Computed values

1. CsScCdI6 (space group P312): hybrid DFT (HSE06) bulk modulus K 10 GPa
2. Hf₂TiSe₄S₂ (space group C2/m): HSE06+D3(BJ) (remark: doubtful: it includes the strain energy of another functional's geometry) formation enthalpy -1.5 eV/atom
3. TiV₂MoO₆ (space group R3), +2.4% biaxial strain in (112̄0), no Poisson relaxation: DFT (r2SCAN) (remark: doubtful: two programs disagree under PBEsol) energy difference ΔE with respect to the unstrained lattice 17.45 meV per atom
4. In₃AlAs₂Sb₂ (space group Cmm2), +1% [010] uniaxial strain: DFT (PBEsol) (remark: without LO-TO splitting) highest-frequency Γ mode without LO–TO splitting 307 cm⁻¹
5. BaCaAs2 (space group P-6m2), +2% uniaxial strain along [1-100], other dimensions held: optB88-vdW energy difference ΔE with respect to the unstrained lattice 2.777 meV per atom, axial stress under uniaxial loading (tensile positive) 1.395 GPa
6. WMoSSe₃ (space group P3m1): rVV10 formation enthalpy -0.6 eV/atom
7. Ir2CuPt (space group Fm-3m): DFT (LDA) (remark: without LO-TO splitting) highest-frequency Γ mode without LO–TO splitting 200 cm⁻¹
8. β-BaHfP₂O₈: DFT (LDA) (remark: doubtful) hole conductivity effective mass (directional harmonic mean) 1.881 mₑ